* Pd9In2Sb (space group P4/mmm), neutral Pd vacancy (site 4 of 4), 24-atom cell, from the pure elements: DFT (PBEsol) E_form 1.13 eV
* orthorhombic Sr2MgGa3Sn4 (space group C222), neutral Sn vacancy (site 2 of 3), vs. pure elements, 30 atoms/cell: DFT (r2SCAN) (remark: doubtful) E_form 0.14 eV